compound & functional & average energy of a set of vacancies [eV] \\
\hline
FeSi-type CoSi & DFT-LDA & 1.62 \\